Computed values

formula & symmetry & functional & colour CIELAB (L*) & colour CIELAB (a*) & colour CIELAB (b*) & colour CIELAB (C*) \\
\hline
Cu$_3$BaSi$_2$ & C2/m & r²SCAN & 73 & 2 & 4 & 4 \\
AgMg$_2$BaGe & I4mm & r²SCAN & 80 & -5 & 3 & 6 \\
ZrNbAlC & P63mc & r²SCAN & 73 & 3 & -4 & 5 \\
PdNiLa$_3$ & P2$_1$/m & r²SCAN & 81 & -1 & 6 & 6 \\
Ga$_2$ZnRh$_4$Sc & P4/mmm & r²SCAN & 76 & -5 & 4 & 7 \\
Ni$_4$CaP$_2$ & P4$_2$/mnm & r²SCAN & 77 & 0.00 & 5 & 5 \\
Ca2Pd5InGe2 & P4/mbm & r²SCAN & 77 & 5 & 5 & 7 \\
GaZn$_3$Cu$_3$ & Cmmm & r²SCAN & 85 & 3 & 11 & 11 \\